We ran ωB97M-V/SMD//B3LYP-D4 with no outer waters on [WO$_3$(C$_6$H$_4$O$_2$)(H$_2$O)]²⁻(aq) + C$_6$H$_6$O$_2$(aq) ⇌ [WO$_2$(C$_6$H$_4$O$_2$)$_2$]²⁻(aq) + 2 H$_2$O (ligand, in any protonation state: catecholate) (remark: not checked against measurements, and ωB97M-V/SMD's mean absolute error on binding constants is 9.3 log units) and found that its log K$_{eq}$ at 25 °C is 7.8 and its standard Gibbs free energy of reaction at 25 °C is -44.3 kJ/mol.
We ran ωB97M-V/SMD//B3LYP-D4 with 12 explicit outer waters on the aqueous equilibrium [Ge(OH)6]²⁻ + C2H6O2 ⇌ [Ge(C2H4O2)(OH)4]²⁻ + 2 H2O (ligand, in any protonation state: ethylene glycol) (remark: not checked against measurements, and ωB97M-V/SMD's mean absolute error on binding constants is 2.5 log units) and found that its log K$_{eq}$ at 25 °C is 3.8 and its standard Gibbs free energy of reaction at 25 °C is -21.4 kJ/mol.